single Na adatom on diamond(111):H with every top C atom bearing one H by r2SCAN+rVV10 → closest H separation at the energetically most favourable adsorption site 3.36 angstrom, vertical adatom height in the most favourable adsorption site, referenced to the clean surface's outermost atom 3.03 angstrom, net atomic charge from Bader analysis at the most stable site 0.10 e, adatom local spin magnetic moment, magnitude, by Hirshfeld analysis at the energetically most favourable site 0.83 Bohr magnetons
single Ag atom adsorbed on TiN(111) with a monolayer of NH in the positions the next N layer would occupy by r2SCAN+rVV10 (remark: an idealized termination) → closest H separation at the energetically most favourable adsorption site 2.35 angstrom, vertical adatom height in the most favourable adsorption site, referenced to the clean surface's outermost atom 1.79 angstrom, net atomic charge from Bader analysis at the most stable site -0.28 e, adatom local spin magnetic moment, magnitude, by Hirshfeld analysis at the energetically most favourable site 0.00 Bohr magnetons